Calculations on gaseous CS (name: carbon monosulfide) with binary-encounter-Bethe (BEB) theory on Hartree-Fock orbitals with an ωB97M-V threshold (remark: not checked against measurements) yield an electron-impact ionization rate constant (Maxwellian EEDF, Te = 2 eV) of 1.3e-16 m³/s, an electron-impact ionization rate constant (Maxwellian EEDF, Te = 3 eV) of 1.2e-15 m³/s, an electron-impact ionization rate constant (Maxwellian EEDF, Te = 5 eV) of 7.9e-15 m³/s and an electron-impact ionization rate constant (Maxwellian EEDF, Te = 10 eV) of 4e-14 m³/s.

With optB88-vdW//rev-vdW-DF2, we obtain for the reaction Ti(CH3CH(CH2)CH3)CpCl2* → TiCpCl2* + CH3CH(CH2)CH3* on Al-terminated Al3Ti(110) (remark: the same calculation in rev-vdW-DF2 missed its lab check; the saddle is mainly another motion than the bond's breaking) an Ea from the adsorbed reactant of 0.71 eV.

With LAK on r2SCAN geometries, we obtain for an O atom (bonded to 1 Ga and 3 Zn; 3.21 Å from the defect) at an O vacancy holding one H (charge +1; as H on metal; the missing O was bonded to 1 In, 1 Ga and 1 Zn; nearest metals Zn at 1.7 Å, Ga at 2.0 Å, In at 2.6 Å, Ga at 3.1 Å and Ga at 3.2 Å) in amorphous In-Ga-Zn oxide (In:Ga:Zn = 1:3:2) (remark: such values missed their lab check; a learned potential made the glass) a ¹⁷O NMR quadrupolar coupling parameter C_Q of -2.67 MHz.

With HSE06 + Boltzmann transport with a constant mean free path, we obtain for Li2Ga (Cmcm) (after r2SCAN structural relaxation, unit cell with c < a < b) (remark: the same calculation in r2SCAN missed its lab check; a component's sign depends on the scattering that is assumed) a weak-field ordinary Hall coefficient at 295 K with the magnetic field along the a axis of 3.06 ×10⁻¹⁰ m³/C, an ordinary RH at 295 K (H ∥ b, low-field limit, negative if electron-like) of 1.12 ×10⁻¹⁰ m³/C, a 295 K low-field ordinary Hall coefficient (B along c, electrons negative, holes positive) of -0.216 ×10⁻¹⁰ m³/C and an orientation-averaged normal Hall coefficient at 295 K (low field, negative for n-type conduction) of 1.32 ×10⁻¹⁰ m³/C.

Calculations on the reaction (Cp)* → CHCHCHCHCH* on Ru(0001) with non-spin-polarized r2SCAN+rVV10//rev-vdW-DF2 (remark: the same calculation in rev-vdW-DF2 missed its lab check; these minima needn't be the lowest) yield an activation barrier of the forward step, referenced to the local minimum just before the saddle point of 0.933 eV and a reverse Ea from the product-side minimum next to the TS of 0.957 eV.

With r2SCAN, we obtain for an O atom (bonded to 1 In and 2 Ga; 3.90 Å from the defect) at an O vacancy (charge 0; the missing O was bonded to 4 In; nearest metals In at 1.9 Å, In at 2.1 Å, In at 2.2 Å, Ga at 3.3 Å and In at 3.6 Å) in amorphous In-Ga-O with In:Ga = 1:2 (remark: such values missed their lab check; a learned potential made the glass) a ¹⁷O NMR quadrupolar coupling parameter C_Q of 6.09 MHz and a η (EFG) of 0.44.

With HSE06 ΔSCF on r2SCAN+rVV10 geometries, we obtain for an N atom (in C6H16NSi; bonded to 2 C and Si) of reacted SiH3(NiPr2) (split into C6H16NSi (on O) and H (on Si)) on dehydrated amorphous SiO2 with strained, exposed Si sites and 1.4 free OH/nm² (at a coverage of 0.69/nm²) (remark: not checked against measurements; one small patch, and a learned potential made the glass; the surface is metastable, as it has a lower form; other products may be lower) a N 1s binding energy shift relative to N bonded to 2 C and Si in gas-phase SiH3(NiPr2) of -0.09 eV.

With RPBE//rev-vdW-DF2, we obtain for COH(a) → CO(a) + H(a) on the W(110) facet an Ea from the adsorbed reactant of 1.09 eV.

Calculations on the gas-phase dissociative electron attachment e⁻ + tBu-dad → (CH3)3CNCHCHNC(CH2)(CH3)2⁻ (rearranged) + H (parent molecule: 1,4-di-tert-butyl-1,4-diazabutadiene) with ωB97M-V//ωB97X-D3(BJ) (remark: not checked against measurements) yield a reaction threshold energy from thermochemistry at 0 K of 2.48 eV.

Calculations on the reaction Si-N + NH3 → Si-NH2 + H-N of one molecule with one Si-N bond in hydrogenated amorphous silicon carbonitride (SiCN:H) with 39% H (modelled as Si36N22C28H54) (at one 1.79 Å bond picked for a low product, with the attacked Si bonded to 4 N, and the leaving N to 3 Si at angles of 112° and 127° to the bond) with r2SCAN+rVV10 (remark: barely checked against measurements; the glass is a bond-switching model; probably about 0.2 eV too low, to judge by coupled cluster on molecules) yield an E(TS) − E(free molecule) − E(empty glass) of 3.04 eV and an activation energy relative to the molecule's lowest-energy state next to the bond of 3.47 eV.

With harmonic transition-state theory on optB88-vdW//rev-vdW-DF2, we obtain for POF3(a) → PF2O(a) + F(a) on the Rh(111) facet (remark: the same calculation in rev-vdW-DF2 missed its lab check on barriers; no saddle, as the path falls straight to the products) a decadic logarithm of the forward rate coefficient in s⁻¹ at 200 °C of 12.5, a decadic logarithm of the forward rate coefficient in s⁻¹ at 300 °C of 12.5, a decadic logarithm of the forward rate coefficient in s⁻¹ at 400 °C of 12.5, a log10 of the backward rate constant in site⁻¹ s⁻¹ at 300 °C and unit coverages of 6.3 and a log10 of the reaction probability per incident gas molecule at 300 °C of -0.3.

With ωB97X-D3(BJ), we obtain for gaseous AlH2(SMe) (name: dihydrido(methanethiolato)aluminium) a zero-point energy of 1.448 eV, a harmonic frequency of the softest vibrational mode of 82 cm^-1 and a largest harmonic wavenumber of 3174 cm^-1.

Calculations on gaseous PEt (name: ethylphosphorus) with binary-encounter-Bethe (BEB) theory on Hartree-Fock orbitals with an ωB97M-V threshold (remark: not checked against measurements) yield a maximum total electron-impact ionization cross section of 9.45 Å² and an E(σ_max) for electron-impact ionization of 65 eV.

With r2SCAN+rVV10, we obtain for Pca2_1 Hf0.5Zr0.5O2:(Al,Ge) with 12.5% Al and 6.25% Ge on the cation sublattice and 3.12% charge-compensating V_O on the O sublattice (no applied stress, one SQS realization with cell contents Hf13Zr13Al4Ge2O62) (remark: the polar phase is strongly distorted) a mean atomic charge of Al from Bader analysis of 2.59 e, a mean atomic charge of Hf from Bader analysis of 2.71 e, a mean atomic charge of Zr from Bader analysis of 2.69 e, a mean atomic charge of Ge from Bader analysis of 2.52 e and a mean atomic charge of O from Bader analysis of -1.38 e.

Calculations on a single Si adatom on bare C54-TiSi2(001) with RPBE (remark: the same calculation in r2SCAN+rVV10 missed its lab check on barriers; the thin slab distorts; the surface is metastable, as it has a lower form) yield a lowest hopping diffusion barrier of 0.968 eV and a hopping diffusion barrier along the second easiest direction of 0.970 eV.

Calculations on the gas-phase reaction SeCl(OtBu) → SeCl + OtBu with ωB97M(2)//PBE0-D3(BJ) (remark: not checked against measurements) yield a bond dissociation enthalpy at 298 K of 244.8 kJ mol⁻¹.

With TASK, we obtain for vacant O site near the boundary between non-crystalline HfO2 and non-crystalline Al2O3 (site with 3 Al and 1 Hf neighbors in amorphous Al2O3, 1.9 Å away from interface 2) (remark: one site in one model; a metastable level in HSE06; a nearby site is lower; a lower state of another sort isn't counted; not converged with the cell's size; a lower structure may be missing; the same calculation in HSE06 missed its lab check) a (+2/+1) charge transition level above the VBM of amorphous HfO2 of 4.15 eV.

With r2SCAN + Boltzmann transport with electron-phonon scattering, we obtain for rocksalt ZrC (Fm-3m) (remark: this method missed its lab check) an intrinsic (phonon-limited) resistivity ρ at 295 K of 17.9 μΩ-cm and a λ_mfp at 295 K, from ρλ/ρe-ph of 18.1 nm.

With r2SCAN+rVV10//rev-vdW-DF2, we obtain for decomposition of adsorbed Ti(C6H6)(NH3) to adsorbed Ti(C6H6) and adsorbed NH3 on N/Ti-terminated TiN(100) (remark: this method puts whole depositions too far uphill) a reaction energy for separately adsorbed reactants and products of 0.12 eV.

With RPBE//r2SCAN+rVV10, we obtain for the reaction In(OCH3)2* + F* + CH3OH(g) → In(OCH3)3* + HF(g) at a top In atom (originally bonded to 3 O and 3 F) on F-terminated bixbyite In2O3(111) (3.4 F nm⁻²) (lateral cell area of 1.78 nm²) (remark: not checked against measurements) a ΔE of ligand uptake of 0.48 eV.

With harmonic transition-state theory on r2SCAN+rVV10//rev-vdW-DF2, we obtain for the reaction Ti(cyclo[CCHCHCHCH])* → Ti* + cyclo[CCHCHCHCH]* on Al-terminated γ-TiAl(110) (remark: the same calculation in rev-vdW-DF2 missed its lab check on barriers; the energy of spin polarization is rev-vdW-DF2's; the slab's lower magnetic state isn't used) a decadic logarithm of the forward rate coefficient in s⁻¹ at 200 °C of -12.2, a decadic logarithm of the forward rate coefficient in s⁻¹ at 300 °C of -7.8, a decadic logarithm of the forward rate coefficient in s⁻¹ at 400 °C of -4.6 and a log10 of the backward rate constant in site⁻¹ s⁻¹ at 300 °C and unit coverages of 9.0.

With PBEsol ΔSCF on r2SCAN+rVV10 geometries, we obtain for a Hf atom (bonded to 4 Cl, and to 3 N of the surface) of intact adsorbed HfCl4 on clean β-Si3N4(0001) surface (at a coverage of 0.67/nm²) (remark: not checked against measurements; the surface is metastable, as it has a lower form; partly dissociated, with a bond stretched by over 18%; less sure, as electrons probably drifted into a level that the hole pulls down; less sure for a transition metal in a compound) an EB(Hf 4f7/2) − EB(Hf 4f7/2 of Hf bonded to 4 Cl in gas-phase HfCl4) of -1.75 eV.

With B2GP-PLYP-D3(BJ)//ωB97X-D3(BJ), we obtain for the gas-phase dissociation SnCl2(OEt) → SnCl(OEt) + Cl (remark: not checked against measurements) a D_0 of 1.70 eV.

With scalar-relativistic r2SCAN, we obtain for the aluminum–osmium neutral-atom pair in isolation (energetically most favorable electronic state identified) a HOMO energy at 1.2 Å of -4.41 eV, a HOMO energy at 1.3 Å of -3.78 eV, a HOMO energy at 1.4 Å of -4.60 eV, a HOMO energy at 1.5 Å of -4.13 eV, a HOMO energy at 1.6 Å of -4.50 eV and a HOMO energy at 1.8 Å of -4.40 eV.